two-atom system of uncharged Si and V in free space, head-on approach along the lowest potential curve found, at the stated c.m. energy by scalar-relativistic ωB97M-V (remark: not checked against measurements) → distance of closest approach (at 1000 eV) 0.440 Å, distance of closest approach (at 3000 eV) 0.288 Å
amorphous Si3N4 with 4.3 NH2 and 4.3 NH per nm², reaction [C4H10O3Si]H* + RuO4 → [C4H10O3Si]ORuO2(OH)* at a full inhibitor layer of butyltrihydroxysilane (bound by Si(nBu)(OH)3 + NH2* → SiC4H11O3* + NH3; 3.4 per nm²), less one molecule per cell,, 1.16 nm² cell, gas at 10 Pa by transition-state theory on rev-vdW-DF2//r2SCAN+rVV10 (remark: not checked against measurements; its edge-sharing tetrahedra may be unusually reactive; one patch of a glass that a learned potential made; the reference layer relaxed to a lower form; the slab has a lower form; with estimated vibrations) → log10 of the net rate per site in s⁻¹, ignoring competing reactions (150 °C) -4.4, log10 of the net rate per site in s⁻¹, ignoring competing reactions (250 °C) -4.0, log10 of the net rate per site in s⁻¹, ignoring competing reactions (350 °C) -5.1
Mo atom inserted into amorphous Ga2O3, cell average, taking the minimum-energy configuration from each cell by PBEsol on r2SCAN geometries (remark: not checked against measurements; a learned potential made the glass) → transition level above valence band (+5/+4) 0.64 eV
two-atom system of uncharged N and Co in free space, lowest-energy state found, μ > 0 for Co(δ+) polarity by scalar-relativistic r2SCAN → dipole moment (0.125 Å apart) -1.62 D, dipole moment (0.15 Å apart) -1.02 D, dipole moment (0.2 Å apart) -0.27 D, dipole moment (0.25 Å apart) -0.32 D, dipole moment (0.3 Å apart) -0.71 D, dipole moment (0.35 Å apart) -1.24 D